Simulation summary

Task: estimate the DD-PBE0 result for Cs2TlAlCl6 (Fm-3m) (+1.5% biaxial strain in the (111) plane).
Answer: calculated min. direct gap 6.471 eV

Q: What does HSE06+D3(BJ) give for C3H9ISn (P21/m)?
A: The calculated min. direct gap is 4.795 eV.

Task: estimate the DD-PBE0 result for CGa4Cl6O (R3m).
Answer: calculated min. direct gap 4.388 eV

Q: What does HSE06 give for Ba3Y2MoO9 (P-3m1)?
A: The calculated min. direct gap is 3.374 eV.

Task: estimate the r2SCAN result for CH2ClI (Pna21) (-0.5% biaxial strain in the (001) plane).
Answer: calculated min. direct gap 3.757 eV

Q: What does LC-ωPBE give for K2CdSiS4 (I-42m) (on the lattice of Ag2CdSiS4)?
A: The calculated min. direct gap is 8.774 eV.

Q: What does HSE06 give for ordered PbS0.4Se0.2Te0.4 (I4mm) (+2% biaxial strain in the (110) plane)?
A: The calculated min. direct gap is 1.135 eV.

Q: What does HSE06 give for ordered SnMgSe0.5Te1.5 (P3m1)?
A: The calculated min. direct gap is 0.894 eV.